Calculations on ZrVS3Se in Pm (uniaxial strain ε = +1.5% along [010]) with vdW-DF yield a computed band gap of 0.00 eV.